Calculated properties

Formula  Symmetry  Case  Theory  Result
MgIn2Te4  I-4  -  r²SCAN+rVV10  E<sub>f</sub> -0.61 eV per atom
MgZr<sub>2</sub>N<sub>3</sub>(101) surface  Pnma  -  DFT (r2SCAN)  specific surface energy 1.65 J m-2
Ag<sub>2</sub>CdSiO<sub>4</sub>  I-4  -  r²SCANh  calculated E<sub>gap</sub> 1.04 eV
Rh<sub>2</sub>Hg<sub>2</sub>B  Cmcm  -  DFT (r2SCAN)  atomic volume 15.0 Å3/atom
CoGaGe2  Cmcm  neutral Ga vacancy, Ga-rich  DFT (r2SCAN)  defect formation energy -0.23 eV
CrPt<sub>2</sub>  I4/mmm  -  DFT (r2SCAN)  compression modulus 222 GPa
D019 Mn<sub>3</sub>Ga  P6<sub>3</sub>/mmc  -  DFT (r2SCAN)  compression modulus 86 GPa
CuCd<sub>2</sub>(PO<sub>4</sub>)<sub>2</sub>  P-1  -  r²SCAN+U  theoretical density 4.84 g/cm^3; formation energy with respect to competing phases -16 meV atom⁻¹